DFT results

Within r2SCAN+rVV10 with HSE06 band edges, Fm-3m Li2Se(110) on I-42d CuInSe2(110) is found to have a valence band step from CuInSe2 to Li2Se of -1.04 eV and a conduction band step from CuInSe2 to Li2Se of 1.90 eV.
Within r2SCAN+rVV10 with HSE06 band edges, CaF2(111) on a LaVO4(010) substrate is found to have a valence band step from LaVO4 to CaF2 of -1.56 eV and a conduction band step from LaVO4 to CaF2 of 2.81 eV.
Within r2SCAN+rVV10 with HSE06 band edges, LaOCl(001) on a Cu3NbSe4(100) substrate is found to have a valence band step from Cu3NbSe4 to LaOCl of -2.49 eV and a conduction band step from Cu3NbSe4 to LaOCl of 0.962 eV.
Within r2SCAN+rVV10 with HSE06 band edges, P4mm BaTiO3(100) on P-3m1 La2O2S(01-11), fit 2 is found to have a valence band step from La2O2S to BaTiO3 of -0.787 eV and a conduction band step from La2O2S to BaTiO3 of -1.59 eV.
Within r2SCAN+rVV10 with HSE06 band edges, NaBr(100) on a hexagonal CdS(10-10) substrate is found to have a valence band step from CdS to NaBr of -0.923 eV and a conduction band step from CdS to NaBr of 2.22 eV.
Within r2SCAN+rVV10 with HSE06 band edges, Fm-3m K2SiF6(111) on R-3 CaPtF6(01-12) is found to have a valence band step from CaPtF6 to K2SiF6 of -1.70 eV and a conduction band step from CaPtF6 to K2SiF6 of 3.86 eV.
LiH(100) on an InGaZnO4(11-20) substrate was studied in r2SCAN+rVV10 with HSE06 band edges, where its valence band step from InGaZnO4 to LiH equals 1.32 eV and its conduction band step from InGaZnO4 to LiH equals 2.29 eV.
LiBr(100) on a RuAl2(111) substrate, lattice match 2 was studied in r2SCAN+rVV10 with HSE06 band edges, where its valence band step from RuAl2 to LiBr equals -3.94 eV and its conduction band step from RuAl2 to LiBr equals 1.60 eV.